Computed values

| Crystal | Space group | Theory | Result | experiment |
|---|---|---|---|---|
| K2LiScF6 | Fm-3m | PBE | total magnetic moment per atom 0.00 μB/atom | - |
| cesium uranate | No. 139 | r2SCAN | crystal density 6.50 g/cm³; formation energy with respect to competing phases -107 meV atom⁻¹; cohesive energy 5.44 eV per atom | density 6.6 g/cm³ (tetragonal, 298 K) |
| Li₅Fe₂O₈ | No. 3 | r2SCAN+U | crystal density 3.40 g/cm³ | - |
| Cs₂Cr₂HCl₅ | No. 9 | r2SCAN+U+rVV10 | cell volume per atom 26.0 Å^3/atom | - |